First-principles data

In in #139 | PET-OMat-S (machine-learned potential) (remark: doubtful) | single-crystal elastic constant C11 43.36 GPa | single-crystal elastic constant C12 35.28 GPa | single-crystal elastic constant C13 35.14 GPa | single-crystal elastic constant C33 43.14 GPa | single-crystal elastic constant C44 -0.08 GPa; vs experiment: C11 = 44.5 GPa (single crystal, 293 K), C12 = 39.5 GPa (single crystal, 293 K), C13 = 40.5 GPa (single crystal, 293 K), C33 = 45.15 GPa (tetragonal, single crystal, 300 K, adiabatic), C44 = 6.55 GPa (single crystal, 293 K)
Ag2Cu3InSn2 in Pm, +1% biaxial strain in the (100) plane | vdW-DF-cx | electronic density of states near the Fermi level (within about 0.2 eV) 0.335 states/eV per atom
Ni6GeSi5 in #25, ε_biax = -1.2% in the (001) plane | PBEsol | calculated VBM–CBM gap 0.0 eV
SbTe in #225, R-3m before relaxation | MS2 (remark: doubtful: it includes the strain energy of another functional's geometry) | relative energy vs. the P-3m1 polymorph 101.7 meV atom⁻¹
ordered Sn0.5Ge0.25Si0.25O2 in #35 | SCAN | average electron effective mass 0.25 m_0
Cu6Ir3Pt in #187, ε_biax = -1.2% in the (0001) plane | PBEsol | (0001) out-of-plane strain 0.984 %
γ-TaNO, ε_biax = +3% in the (001) plane | PET-OMAD-S (machine-learned potential) | energy relative to the unstrained structure 34.68 meV atom⁻¹ | average in-plane stress (σ_xx + σ_yy)/2 (tensile > 0) 13.24 GPa
anatase HfO2 | PBEsol | lowest zone-centre optic mode frequency (negative when imaginary) 116.5 cm⁻¹ | mean clamped-ion dielectric constant 4.140; vs experiment: HfO2 (phase not stated): electronic permittivity = 4 (from refractive index squared)